Computed values

At the r²SCAN level, Ni4Al7Se2 (R-3m) shows a magnetic moment of 0.00 μB per atom.

According to r2SCAN+rVV10, CsC$_{5}$ (C2/c) has a magnetic moment of 0.00 μB per atom.

According to r2SCANh, Zr2SiN4 (Fd-3m) has a magnetic moment of 0.00 μB per atom.

At the r²SCAN level, K$_{2}$SrCu$_{2}$Ge$_{2}$Se$_{6}$ (C2) shows a magnetic moment of 0.00 μB per atom.